Calculated properties

CoSn4 (100) surface (P4/nbm), 6.2 Å slab
functional: DFT-PBEsol
density of states within about 0.2 eV of the Fermi level: 0.516 states/eV per atom
spin polarisation near the Fermi level: -31.06 %
largest spin moment on one atom: 0.517 μB

Fe2PtNi (R-3m), (11-20) surface, 3.9 Å film
functional: DFT-HSE06
density of states within about 0.2 eV of the Fermi level: 0.283 states/eV per atom
spin polarisation near the Fermi level: -13.99 %
largest spin moment on one atom: 3.348 μB